First-principles data

non-crystalline In–Ga–Zn oxide with [In]:[Ga]:[Zn] = 2:1:2, O atom (bonded to 3 Ga; to 2 In and 2 Ga without the defect; 2.94 Å from the defect) at interstitial H (charge +1; as a hydroxyl; nearest metals Ga at 2.3 Å, Ga at 2.5 Å, Zn at 2.7 Å, Ga at 3.3 Å and In at 3.3 Å)
functional: HSE06 on r2SCAN geometries
remark: such values missed their lab check; a learned potential made the glass; includes a lasting rearrangement of the glass
¹⁷O quadrupole coupling C_Q (eQV_zz/h): -2.35 MHz

amorphous InGaZnO4 (cooled at 270 K/ps), O atom (bonded to 2 In and 2 Zn; 3.79 Å from the defect) at interstitial H (charge -1; as a hydroxyl; nearest metals Zn at 2.4 Å, Ga at 2.4 Å, Ga at 2.8 Å, Ga at 3.4 Å and Ga at 3.6 Å)
functional: HSE06 on r2SCAN geometries
remark: such values missed their lab check; a learned potential made the glass; metals trap two of the electrons, and in HSE06 such forms are almost never as stable as charge +1; includes a lasting rearrangement of the glass
¹⁷O quadrupole coupling C_Q (eQV_zz/h): -2.79 MHz